First-principles data

HSE06 on r²SCAN+rVV10 geometries predicts that P42/nmc tetragonal HfO2 containing 6.25% barium and 12.5% tantalum on the metal sites (zero pressure, one Hf26Ta4Ba2O64 SQS) (remark: the same calculation in r2SCAN+rVV10 missed its lab check; the tetragonal cell is distorted, and is tetragonal only on average) has a total energy relative to the ferroelectric orthorhombic phase (Pca21) of 11.3 meV per formula unit.